{"formula": "Zn2SnO4 (P4122) with Ce on 12.5% of the Zn sites (3.1×10²¹ cm⁻³)", "case": "periodic array of neutral dopants, site beside 4 O, at the undoped r2SCAN lattice, no spin-orbit coupling", "xc": "TASK on r2SCAN geometries", "remark": "not checked against measurements", "mean energy of the third-lowest majority-spin Ce f level in the conduction band (above the valence band edge) [eV]": 5.26, "bottom of the third-lowest majority-spin Ce f level in the conduction band (above the valence band edge) [eV]": 4.86, "top of the third-lowest majority-spin Ce f level in the conduction band (above the valence band edge) [eV]": 5.76, "filling of the third-lowest majority-spin Ce f level in the conduction band [%]": 0.0, "share on Ce of the third-lowest majority-spin Ce f level in the conduction band [%]": 90}